DFT results

- Mg3ZrPt2 in No. 26, neutral Mg on the Pt site (next to 5 Mg and 4 Zr), calculated in a cell of 24 atoms: rev-vdW-DF2 average DOS within approximately ±0.4 eV of the Fermi level 0.510 states/eV per atom
- Cu2HgGeS3Se in No. 8, (010) slab, 11.7 Å thick: HISS conduction band minimum below the vacuum level 4.56 eV
- In6As5Sb in P-4m2: DFT (LDA) polycrystalline shear modulus in the Voigt-Reuss-Hill approximation 26.41 GPa, Young's modulus E in the Hill approximation 68.62 GPa, elastic stiffness c11 97.25 GPa, elastic stiffness c12 28.84 GPa, elastic stiffness c13 45.25 GPa
- Rh8CoNi in No. 10: DFT-HSE06 (remark: doubtful) volume 13.3 Å³ per atom
- V2CrB6 in No. 191, Ta replacing vanadium, 1-in-12 replacement: DFT-PBEsol substitution energy E_sub 0.49 eV
- Be2SnSiAs4 in I-4: r²SCAN+D3(BJ)+SOC ΔEf -0.25 eV/atom
- InS in No. 166, isolated sheet, layer count 3: DFT (LDA) conduction band minimum below the vacuum level 5.14 eV
- HfZrAs2S2 in No. 5, Ge replacing As, 1-in-10 replacement: DFT-PBEsol substitution energy E_sub 0.83 eV